Calculated properties

transition-state theory on rev-vdW-DF2//r²SCAN+rVV10 (no better than guessing on published processes) run on clean ruthenium (0001) versus OH-terminated amorphous TiO2 (4.1 OH/nm²), initial uptake of tricarbonyl(trimethylenemethane)ruthenium after the inhibitor butanal (100 Pa; a full layer wherever it stays), precursor at 10 Pa (remark: this method missed its lab check on sticking probabilities; first steps on ideal surfaces, not a film's selectivity; one patch of a glass that a learned potential made; the limits are for a further step that takes 1 s or no time; this approach missed its lab check on selectivity; uptake on Ru(0001) may be too high; uptake on TiO2 is rough) finished: lower bound on the uptake rate on Ru(0001) relative to that on TiO2 at 350 °C, as log10 = -2.0, upper end of the range of log10(rate on Ru(0001) / rate on TiO2) for uptake at 350 °C = 0.5